| Formula | System | Functional | Remark | Principal ¹³⁹La hyperfine value (smallest in size) [MHz] | Principal ¹³⁹La hyperfine value (middle in size) [MHz] | Principal ¹³⁹La hyperfine value (largest in size) [MHz] |
|---|---|---|---|---|---|---|
| hexagonal La2O3 | substitutional yttrium on the lanthanum site paired with hydrogen in an interstitial position, charge 0, spin 1/2, about Cs symmetry, nucleus: La with 7 O at 2.35 to 2.74 Å, 4.81 Å from the atom with the most spin, mean of 2 alike | DFT-HSE06 | this charge is never the stable one; the isotropic part lacks core polarization | 18.4 | 18.5 | 29.2 |